DFT results

| formula | space group | method | result |
|---|---|---|---|
| Ca4AuIn intermetallic | C2/c | r2SCAN | electrons per atom (filled shells, Au 5d) 9.8; band centre from the Fermi level (filled shells, Au 5d) -4.87 eV; electrons per atom (filled shells, In 5s) 1.7; band centre from the Fermi level (filled shells, In 5s) -5.26 eV; electrons per atom (filled shells, In 5p) 3.7; band centre from the Fermi level (filled shells, In 5p) -1.14 eV |
| Sr2MgAu3Sn4 | P-4m2 | r2SCAN | states at Fermi level with spin-orbit coupling 0.35 per eV per atom |
| LaPd2In3 intermetallic | P6/mmm | r2SCAN | electrons per atom (filled shells, La 5d) 2.0; band centre from the Fermi level (filled shells, La 5d) -1.90 eV; electrons per atom (filled shells, La 4f) 0.1; band centre from the Fermi level (filled shells, La 4f) -1.57 eV; electrons per atom (filled shells, Pd 4d) 9.3; band centre from the Fermi level (filled shells, Pd 4d) -3.00 eV |
| barium aluminum silicide (BaAl2Si2) | P-3m1 | r2SCAN | formation energy -0.34 eV/atom |
| potassium manganese nitride (KMnN2) | Cmce | r2SCAN | volume 15.7 Å³/atom |
| Mn2(PO4)(P2O7) | P-1 | r2SCAN+U | mean Bader basin volume (Mn) 7.3 Å³; mean Bader basin volume (P) 2.8 Å³; mean Bader basin volume (O) 14.6 Å³ |
| potassium silver tin selenide (K3AgSn3Se8) | P4/nbm | r2SCAN+rVV10 | electrons per atom (filled shells, Sn 5p) 2.0; electrons per atom (filled shells, Se 4p) 4.7; band centre from the valence band top (filled shells, Se 4p) -2.08 eV |
| Fe2Ni3Ir2 intermetallic | C2/m | r2SCAN | magnetisation 1.19 T; spin polarisation at Fermi level -31 % |